1. cubic carbon (C) (space group Fd-3m), Co interstitial, lowest-energy structure on the migration pathway: PBEsol (remark: a rival form or path lies close; the same calculation in r2SCAN missed its lab check) defect relaxation volume for q = 0 15.8 Å3
2. rock-salt TiN (space group Fm-3m), interstitial C, in the lowest form on its migration path: PBEsol (remark: not checked against measurements) relaxation volume ΔV_rel 10.8 Å3
3. 2H-aluminum nitride, Ni atom occupying an Al lattice site, energetically preferred configuration in each charge state: r2SCAN (remark: not checked against measurements) relaxation volume in charge state -2 with the Fermi level at the valence band maximum 5.5 Å3, Ω_rel for q = -2 with E_F at the conduction-band minimum -8.0 Å3, sensitivity of the defect formation energy to biaxial tensile strain in the (001) plane, charge state -2, electron chemical potential at the VBM -313 meV/%, formation energy change per unit tensile strain under [100] uniaxial stress, q = -2, E_F at the valence band maximum -112 meV/%
4. theta-Al2O3 (space group C2/m), Ge on Al's site next to a vacancy of Al, in the lowest form on its migration path: PBEsol (remark: not checked against measurements) relaxation volume in charge state -2 with the Fermi level at the valence band maximum 2.2 Å3, Ω_rel for q = -2 with E_F at the conduction-band minimum -12.2 Å3
5. β-silicon nitride, Bi atom occupying a Si lattice site, energetically preferred configuration in each charge state: DD-r2SCAN (remark: not checked against measurements) relaxation volume in charge state -1 with the Fermi level at the valence band maximum 10.6 Å3, Ω_rel for q = -1 with E_F at the conduction-band minimum 8.4 Å3, sensitivity of the defect formation energy to biaxial tensile strain in the (001) plane, charge state -1, electron chemical potential at the VBM -405 meV/%, dE_f/dε for uniaxial stress ∥ [100] (ε > 0 in tension, q = -1, E_F = E_VBM, min. over orientations) -298 meV/%, max ∂E_form/∂ε for [100] uniaxial stress, tension positive, maximum taken over orientations, charge state q = -1, ε_F = VBM 42 meV/%
6. tetragonal ditantalum silicide (Ta2Si) (space group I4/mcm), vacant Ta site: r2SCAN relaxation volume in a 192-site supercell -4.7 Å3, distance from the vacancy to the nearest Si atom 2.54 Å
7. monoclinic gallium oxide, Ag atom occupying a Ga lattice site, energetically preferred configuration in each charge state: DD-r2SCAN (remark: not checked against measurements) relaxation volume in charge state -1 with the Fermi level at the valence band maximum 10.0 Å3, Ω_rel for q = -1 with E_F at the conduction-band minimum 2.9 Å3
8. 3C-silicon carbide (space group F-43m), carbon divacancy, energetically preferred configuration in each charge state: DD-r2SCAN (remark: not checked against measurements) defect relaxation volume for q = 0 -1.9 Å3, lowest (most negative or least positive) strain derivative of the formation energy among defect orientations, (001) biaxial tension, q = 0 -38 meV/%, max. slope of formation energy vs. (001) biaxial tensile strain across orientational variants of the defect, charge 0 76 meV/%, strain derivative of the defect formation energy for uniaxial stress along [110] (tensile strain positive), charge state 0, minimum over defect orientations -93 meV/%, highest slope of formation energy vs. tensile strain among defect orientations, uniaxial stress along [110], charge 0 174 meV/%
9. monoclinic hafnium oxide (space group P2_1/c), defect pair of the H interstitial and an Al atom occupying a Hf lattice site, energetically preferred configuration in each charge state: DD-r2SCAN (remark: not checked against measurements) relaxation volume in charge state -2 with the Fermi level at the valence band maximum 1.5 Å3, Ω_rel for q = -2 with E_F at the conduction-band minimum -1.0 Å3, sensitivity of the defect formation energy to biaxial tensile strain in the (001) plane, charge state -2, electron chemical potential at the VBM 79 meV/%, formation energy change per unit tensile strain under [100] uniaxial stress, q = -2, E_F at the valence band maximum -101 meV/%
10. bcc tungsten, vacancy: RPBE (remark: the same calculation in PBEsol missed its lab check) relaxation volume ΔV_rel -5.8 Å3, strain derivative of the formation energy under tensile biaxial strain in the (110) plane 125 meV/%, ∂E_form/∂ε for [100] uniaxial loading with free lateral relaxation, tensile strain positive 48 meV/%
11. hexagonal silicon (Si) (space group P6_3/mmc), C on Si's site at the I3 (T2) stacking fault on (0001), q = 0: r2SCAN (VASP) relaxation volume at a bulk-like site far from the fault plane -24.8 Å3
12. HfZrO4 (space group Pc), La on Hf's site next to interstitial H, an ordered alloy, in its lowest form at each charge: r2SCAN (remark: not checked against measurements) defect relaxation volume for q = 0 15.4 Å3, dE_f/dε for biaxial strain in the (001) plane, tension positive, q = 0 -283 meV/%, strain derivative of the defect formation energy under uniaxial tension along [100], charge state 0 -89 meV/%
13. Mo3Al (space group Pm-3n), Al on Mo's site: r2SCAN relaxation volume in a 216-site supercell 0.7 Å3, d_min(defect–Mo) 2.53 Å, Bader charge on the Al point-defect atom 1.44 e
14. wurtzite zinc oxide (space group P6_3mc), Y atom occupying a Zn lattice site, energetically preferred configuration in each charge state: r2SCAN (remark: not checked against measurements) relaxation volume in charge state +1 with the Fermi level at the valence band maximum 11.7 Å3, Ω_rel for q = +1 with E_F at the conduction-band minimum 13.3 Å3, sensitivity of the defect formation energy to biaxial tensile strain in the (001) plane, charge state +1, electron chemical potential at the VBM -166 meV/%, formation energy change per unit tensile strain under [100] uniaxial stress, q = +1, E_F at the valence band maximum -44 meV/%
15. wurtzite GaN (space group P63mc), Cr on Ga's site, in its lowest form at each charge: HSEsol (remark: not checked against measurements) relaxation volume in charge state +1 with the Fermi level at the valence band maximum -0.7 Å3, Ω_rel for q = +1 with E_F at the conduction-band minimum 5.2 Å3, sensitivity of the defect formation energy to biaxial tensile strain in the (001) plane, charge state +1, electron chemical potential at the VBM -24 meV/%, formation energy change per unit tensile strain under [100] uniaxial stress, q = +1, E_F at the valence band maximum -8 meV/%
16. hexagonal lanthanum oxide (space group P-3m1), defect pair of a vacant La site and a Zn atom occupying a La lattice site, lowest-energy structure on the migration pathway: r2SCAN (remark: the pair may not be bound; a rival form or path lies close; an unsure charge correction; not checked against measurements) relaxation volume in charge state -4 with the Fermi level at the valence band maximum 2.0 Å3, Ω_rel for q = -4 with E_F at the conduction-band minimum 0.8 Å3
17. fluorite-type nickel disilicide, In atom occupying a Ni lattice site: PBEsol (remark: not checked against measurements) relaxation volume ΔV_rel 25.1 Å3, strain derivative of the formation energy under tensile biaxial strain in the (001) plane -144 meV/%, ∂E_form/∂ε for [100] uniaxial loading with free lateral relaxation, tensile strain positive -42 meV/%
18. cubic ruthenium aluminide (RuAl) (space group Pm-3m), Ar trapped at a vacancy of Ru, Ar coordination: 8 Al + 6 Ru: r2SCAN (remark: rough, from a coarse k-mesh) relaxation volume ΔV_rel 12.5 Å3
19. body-centered cubic molybdenum, C interstitial, lowest-energy structure on the migration pathway: RPBE (remark: the same calculation in PBEsol missed its lab check) relaxation volume ΔV_rel 8.6 Å3
20. monoclinic zirconia, defect pair of the H interstitial and a C atom occupying an O lattice site, energetically preferred configuration in each charge state: HSE06 (remark: not checked against measurements) relaxation volume in charge state +3 with the Fermi level at the valence band maximum 9.5 Å3, Ω_rel for q = +3 with E_F at the conduction-band minimum 7.7 Å3, sensitivity of the defect formation energy to biaxial tensile strain in the (001) plane, charge state +3, electron chemical potential at the VBM 34 meV/%, formation energy change per unit tensile strain under [100] uniaxial stress, q = +3, E_F at the valence band maximum -50 meV/%
21. rutile GeO2 (space group P42/mnm), N on O's site next to a vacancy of O, in the lowest form on its migration path: r2SCAN (remark: a rival form or path lies close; not checked against measurements) relaxation volume in charge state +1 with the Fermi level at the valence band maximum 3.7 Å3, Ω_rel for q = +1 with E_F at the conduction-band minimum 11.9 Å3
22. cubic gallium arsenide, H interstitial, lowest-energy structure on the migration pathway: HSE06 (remark: the same calculation in r2SCAN missed its lab check) relaxation volume in charge state -1 with the Fermi level at the valence band maximum 3.1 Å3, Ω_rel for q = -1 with E_F at the conduction-band minimum -15.8 Å3
23. fcc platinum, Ga at a substitutional site: PBEsol (remark: this method missed its lab check) relaxation volume ΔV_rel -1.1 Å3, strain derivative of the formation energy under tensile biaxial strain in the (111) plane 15 meV/%, ∂E_form/∂ε for [100] uniaxial loading with free lateral relaxation, tensile strain positive 3 meV/%
24. orthorhombic disilicon dinitride oxide (Si2N2O) (space group Cmc2_1), B atom occupying a Si lattice site, energetically preferred configuration in each charge state: HSE06 (remark: not checked against measurements) relaxation volume in charge state +1 with the Fermi level at the valence band maximum -10.7 Å3, Ω_rel for q = +1 with E_F at the conduction-band minimum -1.5 Å3
25. monoclinic IGZO (InGaZnO4) (space group P2/m), defect pair of interstitial O and a Mg atom occupying a Zn lattice site, ordered cations, ground-state configuration in each charge state: HSE06 (remark: the pair may not be bound; not checked against measurements) defect relaxation volume for q = 0 8.2 Å3, dE_f/dε for biaxial strain in the (001) plane, tension positive, q = 0 -123 meV/%, strain derivative of the defect formation energy under uniaxial tension along [100], charge state 0 -52 meV/%